Al2Au3Ca (No. 191); GGA-PBEsol; highest phonon frequency at q = 0 for the cell used in the calculation 352.7 cm-1
CoSrO6Br (No. 149); r²SCAN (remark: without LO-TO splitting); highest optical phonon frequency at Γ 712 cm-1
RhVGe (No. 216); LDA (VWN) (remark: doubtful: the gap is so narrow that the bands may be inverted); hole effective mass mh* harmonically averaged over directions 0.462 m₀
Al2RhPt (No. 139); vdW-DF2; cell volume per atom 15.0 A^3/atom
InMnAgTe3 (No. 1), (100) biaxial strain, ε∥ = +3%, ε⊥ = 0; r2SCANh; calculated band gap Eg 1.16 eV
Sc2MgSiO6 (No. 146); HSE; calculated band gap Eg 6.57 eV
Pd2CaPAs (No. 107); GGA-PBEsol; heat of formation -0.84 eV/atom
Zn4Ag3 (I4/mmm); HSE; calculated band gap Eg 0.00 eV
Al2CuIrMo2 (No. 22); r2SCAN+SOC; cell volume per atom 14.8 A^3/atom
HHgCl3 (No. 2); HSE06+D3; longest Cl–X distance (X = first-shell neighbor) 2.378 Å
Ca4PSbO (No. 107); GGA-PBEsol; bulk modulus 56 GPa
Hg2Cd2SeTe3 (Amm2); GGA-PBEsol; frequency of the lowest Γ-point optical mode (negative values denote imaginary frequencies) 19.02 cm-1; mean κ_lat (T = 300 K) 1.376 W/m·K; isotropic average of the lattice thermal conductivity tensor at 300 K in the absence of isotopic disorder 1.380 W/m·K
B3PAsSb (No. 8); r²SCAN; mean distance between the boron site and the 4 closest atoms 2.106 Å
B5N3PAs (No. 44); HSE; heat of formation -0.32 eV/atom
Sr2MgZn (P4/mmm), +2.25% shear strain between [100] and [001]; GGA-PBEsol; DOS near EF (about ±0.2 eV) 0.751 states/eV per atom; mean Fermi speed 4.259 10⁵ m/s; energy difference ΔE with respect to the unstrained lattice 1.231 meV atom⁻¹; σ_shear 0.537 GPa
SrCaSn2O6 (Amm2); mBJ; electron band mass 0.43 m₀
MgZn2BaSi2O8 (No. 147); LDA; electron band mass 0.38 m₀
TlCdPSe (No. 160); HSE; calculated band gap Eg 0.27 eV
Ta3Te (Pm-3n); MS-PBEl; heat of formation 0.00 eV/atom
WTi2 (No. 139), +3% equibiaxial strain in (001); SevenNet-0 (machine-learned potential); cell volume per atom 16.4 A^3/atom
La5SbP4 (Immm); GGA-PBEsol; bulk modulus 72 GPa
Cs2CdGeS4 (I-4); r²SCAN; frequency of the lowest Γ-point optical mode (negative values denote imaginary frequencies) 40.33 cm-1; mean high-frequency relative permittivity 4.353; mean long-wavelength refractive index 2.086; birefringence n∥ − n⊥ relative to the optic axis -0.098
CdRb2F4 (No. 139); HSE12; calculated band gap Eg 6.46 eV
In2TeS4 (No. 12), -0.75% equibiaxial strain in (001); rVV10; frequency of the lowest Γ-point optical mode (negative values denote imaginary frequencies) -33.59 cm-1